Simulation summary

crystal & space group & case & theory & remark & result \\
\hline
the gas-phase reaction Al(CH3CH(CH2)CH3)2(iPr-amd) → Al(CH3CH(CH2)CH3)(iPr-amd) + CH3CH(CH2)CH3 & - & iPr-amd: N,N'-diisopropylacetamidinate & a collision-limit estimate on r2SCAN-D4//PBE0-D3(BJ) with Lindemann falloff & not checked against measurements & decadic logarithm of the maximum rate coefficient in s⁻¹ at 300 °C in 100 Pa of N2 -7.2 \\
surface step WCl* + H* → W* + HCl* over Si-terminated WSi2(112) (tetragonal phase) & - & - & rev-vdW-DF2 & this method puts whole depositions too far uphill & reaction energy for separately adsorbed reactants and products 2.80 eV \\
amorphous SiO2 surface bearing 4.1 OH groups per nm² & - & Mo(C6H6)2 adsorbed on a full inhibitor layer of bis(dimethylamino)dimethylsilane (bound by SiMe2(NMe2)2 + H* → SiC4H12N* + C2H7N; 2.1 per nm²), 1.45 nm² supercell & ωB97M-V//r2SCAN+rVV10 & not checked against measurements; a structure isn't fully relaxed; one patch of a glass that a learned potential made; the slab has a lower form & adsorption energy for molecular (undissociated) adsorption, negative if favorable -0.83 eV \\
gaseous FeBr2(CO)2 & - & name: dibromodicarbonyliron & B2GP-PLYP-D3(BJ)//ωB97X-D3(BJ) & not checked against measurements & vertical IP 8.99 eV \\
single-layer α-In2Se3 & - & at +4% biaxial strain, in a form with sixfold metals and the middle anion moved along a lattice vector, on the polar form's lattice & DFT (LDA) & not checked against measurements & energy relative to the polar form 81.93 meV per 5-atom cell \\
Al2O3 on As-terminated In0.5Ga0.5As(001) & - & Ga atom (bonded to 1 O at 1.93 Å and 3 As at 2.43 to 2.61 Å; bonded to the added O; 2.1 Å into the In0.5Ga0.5As from the interface) at O on As's site with added H (charge +2; 3.0 Å into the In0.5Ga0.5As from the interface) in a stack & HSE06 ΔSCF & atoms' shifts narrowly missed their lab check; one small model of the interface; the alloy is an ordered stand-in & Ga 2p BE shift vs. the same atom without the defect 0.67 eV \\
unsupported 8-cation-layer Hf0.5Zr0.5O2 (112) slab cleaved from the tetragonal P42/nmc phase & - & clean film at a biaxial strain of -3%, Hf planes alternating with Zr planes, indexed to a 3.6 × 3.6 × 5.2 Å bulk cell & r2SCAN+rVV10 & not checked against measurements; the film left that phase as it relaxed, and what it became depends on the search; the k-mesh can miss a band edge & ionisation potential averaged over the two faces 6.14 eV; electron affinity E_vac − EC (avg. of both sides) 2.73 eV; computed band-gap energy (counting any surface states) 3.42 eV \\
otherwise clean GaAs(110) surface & - & reaction CH3* + H* → CH4(g) (recombinative desorption) at two top atoms that surface each other across a trough (Ga-CH3 and As-H), 1.35 nm² surface cell & HSE06-D3(BJ)//r2SCAN+rVV10 & r2SCAN+rVV10 missed its lab check on barriers & activation energy 1.17 eV; reverse activation energy from the adsorbed products 1.93 eV \\
aluminum at the Σ5 [001](210) symmetrical tilt grain boundary in fcc rhodium & - & on Rh sites, solute coverage 1.24 atoms/nm² & PBEsol + Landauer transport & the same calculation in r2SCAN missed its lab check on pure metals' clean boundaries; may not be converged & solute-induced increase in specific grain boundary resistance 0.074 fΩ m²; RA 0.391 fΩ m²; mean probability of electron backscattering at the interface 47.8 %; specific Landauer conductance (per unit area) 1.222 ×10¹⁵ S/m² \\
monoclinic HfO2 & P21/c & In on Hf's site, charge 0, spin 1/2, about C1 symmetry, nucleus: Hf with 7 O at 2.07 to 2.18 Å, 2.07 Å from the atom with the most spin & hybrid DFT (HSE06) & a lower, rearranged state exists; the isotropic part lacks core polarization & principal component of A(¹⁷⁷Hf) with the smallest absolute value -20.7 MHz; intermediate-magnitude principal value of the ¹⁷⁷Hf hyperfine tensor -22.6 MHz; ¹⁷⁷Hf principal hyperfine coupling constant (largest in magnitude) -23.2 MHz \\
gaseous GeH(NMe2) & - & name: (dimethylamido)hydridogermanium & ωB97M-V//ωB97X-D3(BJ) & not checked against measurements & vertical IP 8.70 eV; IE_ad 8.33 eV; AEA 0.22 eV; vertical detachment energy (VDE) of the anion 0.47 eV \\
isolated Co atom on suspended defect-free single-layer 2H-WSe2, strained 2% biaxially in tension & - & - & HSE06+rVV10 on r2SCAN+rVV10 geometries & the same calculation in r2SCAN+rVV10 missed its lab check & E_sheet + E_free atom − E_sheet+atom at the most stable site 1.17 eV; ETS − E_free atom for penetration through the sheet -0.08 eV \\
F-terminated Si(100)-(2×1), one F per dimer atom & - & etch step (*Si)2(*SiF)Si• + Cl2(g) → (*Si)2(*SiF)SiCl + Cl(g) (the dangling bond taking Cl from Cl2), 1.18 nm² surface cell & r2SCAN+rVV10 & not checked against measurements; without the halogen atom's spin-orbit coupling & energy of adsorption before the reaction step (negative if bound) -0.30 eV \\
SrTl2 & P63/mmc & r2SCAN structure & r2SCAN with spin–orbit coupling + Boltzmann transport with a constant mean free path & the same calculation in r2SCAN missed its lab check & initial slope dρ_H/dB of the ordinary Hall resistivity for B ∥ a at 295 K (negative if electron-like) -49.7 ×10⁻¹⁰ m³/C; weak-field ordinary Hall constant at 295 K for a c-axis field (positive if hole-like) -31.7 ×10⁻¹⁰ m³/C; orientation-averaged normal Hall coefficient at 295 K (low field, negative for n-type conduction) -43.7 ×10⁻¹⁰ m³/C \\
Zn at the Σ5 (001) twist grain boundary in bcc Mo & - & one solute atom per 0.99 nm² & DFT-PBEsol & only its sign in r2SCAN was checked against measurements & Rice-Wang strengthening energy per solute atom (positive = strengthening, negative = embrittling), solute left at its as-cleaved site -1.07 eV \\
Si2N2O glass & - & reaction Si-O + HCl → Si-Cl + H-O of one molecule with one Si-O bond, attack on Si bonded to 3 O and 1 N, cleaving one 1.63 Å bond to O that bridges 2 Si at 122°, site chosen for low TS energy & r2SCAN+rVV10 & not checked against measurements; a learned potential made the glass & pre-reactive complex energy relative to the separated reactants (free molecule and empty glass) -0.06 eV \\